Simulation summary

Task: estimate the DFT (r2SCAN) result for the (102) face of BaAgIn₆ (space group P4/mmm, No. 123).
Answer: WF 3.93 eV

Task: estimate the DFT (r2SCAN) result for Au₃HfTe₄ (space group P4̄3m, No. 215).
Answer: crystal density 8.76 g/cm3, energy above the convex hull of competing phases 37 meV per atom, crystal binding energy relative to isolated atoms 3.60 eV atom⁻¹ and density of states at the Fermi level 0.54 per eV per atom